Computed values

formula & space group & system & method & yellowness b* & chroma C* & share of sunlight that a flat surface absorbs [%] & share of daylight that a film 10 nm thick passes [%] & width of the hyperbolic range of photon energy [eV] \\
\hline
Li2BaBi2 & I4/mmm, tetragonal & wavelength: 633, thickness: 10 & DFT-PBE & -12 & 14 & 50 & 44 & 1.03 \\